Simulation summary

GGA-PBEsol gives Co4Fe3Ni (space group P-4m2) a lattice constant a of 3.453 Å, a lattice constant c of 7.205 Å, a density of 8.931 g/cm³, a mean distance to the nearest neighbour of 2.441 Å and a mean distance from Fe to its 12 nearest neighbours of 2.485 Å.
DFT-LDA gives MgCu2In (space group P63/mmc) (remark: doubtful: it includes the strain energy of another functional's geometry) a formation energy of -0.09 eV/atom.